Simulation summary

a shorted capacitor of polar (Pca21) HfO2 (001) between Mo(110) electrodes, 8 cation planes thick, bcc Mo strained to fit the film, abrupt single-domain model, polarization counted from cubic fluorite, with 1/2 O removed and 1/2 N added for each outermost cation at its top interface, polarized away from the top interface by RPBE on r2SCAN+rVV10 geometries (remark: the same calculation in HSE06 missed its lab check) → electron Schottky barrier height with polarization pointing away from the interface 1.94 eV, electron Schottky barrier height with polarization pointing toward the interface 2.21 eV, E_F − E_V at the interface that the polarisation points away from 2.63 eV, hole Schottky barrier height with polarization pointing toward the interface 2.37 eV
a shorted capacitor of tetragonal (P4mm) KNbO3 (001) between NbO2-ended SrNbO3(001) electrodes, 17 cation planes thick, ending in KO, cubic perovskite SrNbO3 strained to fit the film, started as one domain, polarity named as it started by r2SCAN+rVV10 (remark: the same calculation in HSE06 missed its lab check; the film split into two opposed domains, so its polarization and field are only means; sensitive to the k-mesh; carriers spilled into the film in r2SCAN+rVV10, so barriers and fields reflect a pinned band edge, not the interface; rough, as the potential in the film isn't linear) → electron Schottky barrier height with polarization pointing away from the interface -0.46 eV, electron Schottky barrier height with polarization pointing toward the interface -0.45 eV, E_F − E_V at the interface that the polarisation points away from 2.40 eV, hole Schottky barrier height with polarization pointing toward the interface 2.39 eV
polar orthorhombic Hf₀.₅Zr₀.₅O₂(111) thin film (space group Pca2_1) with platinum (111) top and bottom electrodes shorted together, 6 cation planes thick, ordered alloy, fcc Pt strained to fit the film, abrupt single-domain model, polarization counted from cubic fluorite, with Si in place of all the outermost cations at its top interface, polarized away from the top interface by PBEsol on r2SCAN+rVV10 geometries (remark: the same calculation in HSE06 missed its lab check; an electrode reconstructed; rough, as the potential in the film isn't linear; the film became distorted at an interface) → electron Schottky barrier height with polarization pointing away from the interface 3.15 eV, electron Schottky barrier height with polarization pointing toward the interface 2.16 eV, E_F − E_V at the interface that the polarisation points away from 0.69 eV, hole Schottky barrier height with polarization pointing toward the interface 1.69 eV
short-circuited TiN(111)/ZrO₂(001)/TiN(111) capacitor with a polar Pca2_1 film and Ti-terminated electrodes, 8 cation planes thick, rock-salt TiN strained to fit the film, abrupt single-domain model, polarization counted from cubic fluorite, with 1 O added for each outermost cation at its top interface, polarized toward the top interface by RPBE on r2SCAN+rVV10 geometries (remark: the same calculation in HSE06 missed its lab check) → electron Schottky barrier height with polarization pointing away from the interface 0.83 eV, electron Schottky barrier height with polarization pointing toward the interface 1.05 eV, E_F − E_V at the interface that the polarisation points away from 3.16 eV, hole Schottky barrier height with polarization pointing toward the interface 2.95 eV
shorted ferroelectric capacitor with P4mm PbZr₀.₅Ti₀.₅O₃(001) meeting the terminal Ni plane of NiAl(001) at both interfaces, 16 cation planes thick, ending in (Zr,Ti)O2 below and PbO above, ordered alloy, CsCl-type NiAl strained to fit the film, abrupt single-domain model, polarized toward the top interface by r2SCAN+rVV10 (remark: the same calculation in HSE06 missed its lab check) → electron Schottky barrier height with polarization pointing away from the interface 1.39 eV, electron Schottky barrier height with polarization pointing toward the interface 0.73 eV, E_F − E_V at the interface that the polarisation points away from 1.42 eV, hole Schottky barrier height with polarization pointing toward the interface 2.09 eV
short-circuited ZrN(111)/wz-ZnO(0001)/ZrN(111) heterostructure with each electrode terminated by its Zr plane, film: 8 cation layers, single domain, electrodes: rock-salt ZrN strained to film by r2SCAN+rVV10 (remark: the same calculation in HSE06 missed its lab check; an interface reacted; sensitive to the k-mesh; a band edge is near the Fermi level in r2SCAN+rVV10, so carriers may spill into the film) → electron Schottky barrier height with polarization pointing away from the interface -0.08 eV, electron Schottky barrier height with polarization pointing toward the interface -0.13 eV, E_F − E_V at the interface that the polarisation points away from 1.27 eV, hole Schottky barrier height with polarization pointing toward the interface 1.31 eV
short-circuited TiN(111)/Hf₀.₅Zr₀.₅O₂(001)/TiN(111) capacitor with a polar Pca2_1 film and Ti-terminated electrodes, N = 8 cation planes, ordered alloy, strained rock-salt TiN fitted to the film, atomically sharp single-domain model, polarization referenced to cubic fluorite, Ru replacing the electrode metal in the plane touching the top interface, polarization directed toward the top interface by PBEsol with a finer k-mesh on r2SCAN+rVV10 geometries (remark: the same calculation in HSE06 missed its lab check) → electron Schottky barrier height with polarization pointing away from the interface 0.94 eV, electron Schottky barrier height with polarization pointing toward the interface 2.39 eV, E_F − E_V at the interface that the polarisation points away from 3.16 eV, hole Schottky barrier height with polarization pointing toward the interface 1.71 eV
a shorted capacitor of polar (Pca21) HfO2 (111) between Ru(0001) electrodes, 6 cation planes thick, hcp Ru strained to fit the film, abrupt single-domain model, polarization counted from cubic fluorite, with 1/2 O added and 1/2 H added for each outermost cation at its top interface, polarized away from the top interface by PBEsol on r2SCAN+rVV10 geometries (remark: the same calculation in HSE06 missed its lab check) → electron Schottky barrier height with polarization pointing away from the interface 2.21 eV, electron Schottky barrier height with polarization pointing toward the interface 2.04 eV, E_F − E_V at the interface that the polarisation points away from 2.13 eV, hole Schottky barrier height with polarization pointing toward the interface 2.31 eV